{"formula": "initially clean W(110) after adsorption of 1.2 Cl atoms per nm²", "case": "removal of one surface atom as W(g), periodic surface cell, 0.85 nm² in area", "xc": "r2SCAN+rVV10", "remark": "not checked against measurements; an upper bound", "lowest removal energy found among the sites, with any ligands supplied by the surface [eV]": 9.93}
{"formula": "calcium- and titanium-codoped wurtzite AlN, with 8.33% and 8.33% of cation sites occupied, respectively", "case": "0 GPa, one Al₄₀Ca₄Ti₄N₄₈ quasirandom supercell, spatially uniform +P to −P switching through P6_3/mmc", "xc": "r2SCAN+rVV10", "volume per cation site at the transition state [Å^3]": 20.82, "ratio of lattice constants c/a at the transition state": 1.288, "calculated bandgap energy (at the transition state) [eV]": 1.50}
{"formula": "the gas-phase ligand exchange NbI5 + SiH2Cl2 → NbClI4 + SiH2ClI", "xc": "PW6B95-D3(BJ)//ωB97X-D3(BJ)", "remark": "not checked against measurements", "enthalpy of reaction at 298 K [kJ/mol]": 12.5}
{"formula": "amorphous InGaZnO4 (cooled at 3 K/ps)", "case": "Ga atom (neighbours O at 1.91, 1.92, 2.01 and 2.03 Å; H at 1.61 Å; nearest metal Ga at 2.93 Å; 1.61 Å from the defect) at an O vacancy holding two H (charge +2; as one H on metal and a hydroxyl; the missing O was bonded to 3 Ga; nearest metals Ga at 1.6 Å, Ga at 2.1 Å, Ga at 2.7 Å, Ga at 2.9 Å and In at 3.4 Å)", "xc": "LAK on r2SCAN geometries", "remark": "such values missed their lab check; a learned potential made the glass; includes a lasting rearrangement of the glass", "⁷¹Ga C_Q [MHz]": -24.4, "η (EFG)": 0.50}
{"formula": "the reaction NiCp(NO)(g) + Si2H6(g) → NiSi2(s) + 1/3 CpH(g) + 2/3 C2H2(g) + HCN(g) + CO(g) + 10/3 H2(g)", "xc": "optB88-vdW//rev-vdW-DF2", "remark": "this method missed its lab check, putting depositions too far uphill", "electronic reaction energy ΔE_r [eV]": 0.30, "Gibbs free energy change at 200 °C for gaseous reactants and products each at 1 bar [eV]": -2.74, "Gibbs free energy change at 300 °C for gaseous reactants and products each at 1 bar [eV]": -3.29, "Gibbs free energy change at 400 °C for gaseous reactants and products each at 1 bar [eV]": -3.86}
{"formula": "gaseous GaH2Me", "case": "name: dihydrido(methyl)gallium", "xc": "B2GP-PLYP-D3(BJ)//ωB97X-D3(BJ)", "remark": "not checked against measurements", "adiabatic ionization energy (AIE) [eV]": 9.27, "EA (adiabatic) [eV]": 0.03, "negative-ion vertical detachment energy [eV]": 0.69}
{"formula": "first intermediate in the aqueous oxidation of the Ge-Si bond of GeH(GeH3)2-SiH3 (a cluster model of SiGe) by HO2⁻", "case": "3 further explicit waters, etchant at 1 mol/L, multistep oxidation; at this point: with the bond whole", "xc": "ωB97M-V/SMD//B3LYP-D4", "Wiberg index of the scissile Ge–Si bond to the leaving group": 0.89, "central Ge atomic charge (IAO) [e]": -0.07, "charge of the departing Si atom in the intrinsic atomic orbital basis [e]": 0.59}
{"formula": "zinc-blende GaP", "sg": "F-43m", "case": "interstitial Zn, charge +2", "xc": "HSE06 (partly with r2SCAN force constants) + T-matrix", "remark": "not checked against measurements; the defect's scattering is probably a little low; a weak resonance can come from the cell's size", "resonance frequency for phonon scattering [THz]": 2.3}
{"formula": "O-precovered Ru(0001) (0.25 ML, hcp sites, 2×2)", "case": "Cl atom (bonded to Si, and to Ru of the surface) of intact adsorbed Si(nPr)Cl3, 0.99 nm⁻² coverage", "xc": "PBEsol ΔSCF on r2SCAN+rVV10 geometries", "remark": "its lab check passed, but had no case like this; at best metastable, as a reacted form is lower", "Cl 2p3/2 core-level binding energy (CLBE, Fermi-level reference, aligned to one measured peak) [eV]": 199.90}
{"formula": "HfZrO4", "sg": "Pc", "case": "Ga on Hf's site next to a vacancy of O, an ordered alloy, in its lowest form at each charge", "xc": "r2SCAN", "remark": "the supercell may bias an open shell's anisotropy; not checked against measurements", "linear strain dependence of the formation energy under in-plane biaxial tension on (001), defect charge +2, Fermi level pinned at the valence band edge [meV/%]": 94, "slope of defect formation energy vs. tensile strain, uniaxial stress along [100], charge +2, Fermi level at the valence band edge [meV/%]": 5}
{"formula": "t-phase ZrO₂ (space group P42/nmc) with 3.12 cation% Zn and 3.12 cation% Mo", "case": "fully relaxed, single Zr₃₀ZnMoO₆₄ SQS", "xc": "PBEsol", "remark": "not checked against measurements", "average ion-clamped dielectric constant ε_∞": 5.63}
{"formula": "bare Cu(111)", "case": "(cyclopentadienyl)tris(dimethylamido)hafnium adsorbed on a full inhibitor layer of butylphosphonic acid (bound by BuPO3H2 → PC4H10O3* + ½ H2; 5.4 per nm²), 1.48 nm² cell", "xc": "r2SCAN+rVV10", "nearest-neighbour distance from the molecule's Hf to inhibitor H [Å]": 3.52, "z-position of the precursor Hf relative to the top heavy atom of the undisturbed layer [Å]": 3.9, "net molecular charge in the adsorbed state (Bader partitioning) [e]": 0.01}
{"formula": "aqueous cleavage of the Si-O bond of Si(OH)2-O in the ring Si(OH)2O(Si(OH)2O)3 (a cluster model of SiO2) by H3PO4", "case": "1 M etchant, 3 more waters treated explicitly, associative channel, distinct from the lowest-lying path found", "xc": "LC-ωPBE-D3(BJ)/SMD//B3LYP-D4", "remark": "this method missed its lab check", "maximum Gibbs energy rise from the reactants or any minimum to a later transition state at 25 °C [kJ/mol]": 69.4}
{"formula": "C2H6 adsorbed on Al/Ir-terminated IrAl(110)", "xc": "rev-vdW-DF2", "vibrational zero-point energy change accompanying adsorption [eV]": 0, "net charge of the adsorbed species by Bader analysis [e]": -0.03, "ΔΦ_ads at an area of 1.02 nm² per adsorbate [eV]": -0.14, "top harmonic vibrational frequency of the adsorbed species [cm^-1]": 3004}
{"formula": "the gas-phase ligand exchange Pt(CH3)2(cod) + BH3 → PtH(CH3)(cod) + BH2CH3", "case": "cod: 1,5-cyclooctadiene", "xc": "transition-state theory with Eckart tunneling on ωB97M-V//ωB97X-D3(BJ)", "remark": "not checked against measurements; overstated, as the saddle lies below the reactants", "log₁₀ of the second-order rate constant (cm³ molecule⁻¹ s⁻¹) in the infinite-pressure limit at 100 °C": -12.5, "log₁₀ of the second-order rate constant (cm³ molecule⁻¹ s⁻¹) in the infinite-pressure limit at 200 °C": -12.8, "log₁₀ of the second-order rate constant (cm³ molecule⁻¹ s⁻¹) in the infinite-pressure limit at 300 °C": -12.9, "log₁₀ of the second-order rate constant (cm³ molecule⁻¹ s⁻¹) in the infinite-pressure limit at 400 °C": -13.0}
{"formula": "interstitial C near the interface of SiO2 on the polar faces of 4H-SiC", "case": "0.6 Å into the amorphous SiO2 from interface 2, the C face, (000-1), of 4H-SiC against SiO2, bonded to 1 C + 2 O at charge +2, bonded to 1 C + 1 H + 1 O + 1 Si at charge -2, Fermi level at the VBM of 4H-SiC, against graphite", "xc": "HSE06", "remark": "one site in one model; not checked against measurements", "ΔH_f (q = +2) [eV]": 0.95}
{"formula": "SiH₃I on Si-terminated RhSi(011) in the MnP structure, indexed with b < a < c", "xc": "rev-vdW-DF2", "remark": "a pose with a barely broken bond is lower; some starts fell apart, so it may be short-lived", "nearest surface Rh distance from adsorbate Si [Å]": 2.31, "shortest silicon-silicon bond from adsorbate to surface [Å]": 2.62, "nearest surface Si distance from adsorbate H [Å]": 1.75, "nearest surface Rh distance from adsorbate H [Å]": 1.69, "longest intra-adsorbate Si-H bond length [Å]": 1.78, "silicon–iodine bond length in the adsorbate [Å]": 2.50}
{"formula": "the reaction CH2N* → CH2* + N* on Mo/N-terminated β-Mo2N(001)", "xc": "RPBE//rev-vdW-DF2", "reaction barrier measured from the adsorbed reactant [eV]": 1.26}
{"formula": "RuSi", "sg": "Pm3̄m", "case": "free-standing (100) slab, 0.44 nm thick,, 3-layer slab, Si-terminated on both sides", "xc": "r2SCAN", "separation of atomic planes 1 and 2 from the top after relaxation [Å]": 1.453, "separation of atomic planes 2 and 3 from the top after relaxation [Å]": 1.453}
{"formula": "perovskite PbTiO3", "case": "(001) film at -1% biaxial strain, space group P4mm, pseudocubic axes a ≤ b, single domain at 0 K and fixed strain", "xc": "r2SCAN+rVV10 with PBEsol's Born charges and ε∞", "remark": "this method missed its lab check; functionals disagree over twofold along one direction; functionals give different space groups; the cell is polar, so this may be a frozen ferroelectric's response", "average static permittivity ⟨ε_s⟩": 283, "out-of-plane static dielectric constant": 29.8, "static relative permittivity along the a axis": 410, "ε_b(0)": 410, "static ε_r along c": 29.8}
{"formula": "H atom elimination upon electron attachment to isolated CH₂FCH₂F yielding CH₂FCHF⁻ as fragments held weakly together", "case": "parent molecule: 1,2-difluoroethane", "xc": "CCSD(T)//ωB97X-D3(BJ)", "remark": "not checked against measurements", "thermochemical threshold at 0 K [eV]": 2.03}
{"formula": "wurtzite Al₀.₈₃Sc₀.₁₇N alloyed with Lu at 12.5% of the cation sites", "case": "fully relaxed, one Al₃₄Sc₈Lu₆N₄₈ SQS, lowest unconstrained polarization switching pathway found for 48 f.u.", "xc": "r2SCAN+rVV10", "volume per cation site at the transition state [Å^3]": 23.51, "ratio of lattice constants c/a at the transition state": 1.542, "calculated bandgap energy (at the transition state) [eV]": 3.28}
{"formula": "reaction Al(N(CH3)2)2(iPr-amd)* → Al(N(CH3)2)2* + iPr-amd* on Al/Ni-terminated NiAl(110)", "case": "iPr-amd: N,N'-diisopropylacetamidinate", "xc": "rev-vdW-DF2", "remark": "the barrier may be too low, as DFT didn't follow the whole path", "Al-N separation at the saddle point for the dissociating bond [Å]": 2.73, "imaginary frequency of the transition state (magnitude, rigid slab) [cm^-1]": 52, "net atomic Bader charges summed over the adsorbate in the transition state [e]": -0.59, "ΔZPE‡ (forward) [eV]": -0.04}
{"formula": "amorphous In-Ga oxide (In:Ga = 1:2)", "case": "Ga atom (bonded to 4 O at 1.83 to 1.87 Å), defect-free, quenched sample 2", "xc": "LAK on r2SCAN geometries", "remark": "such values missed their lab check; a learned potential made the glass", "⁷¹Ga C_Q [MHz]": 8.5}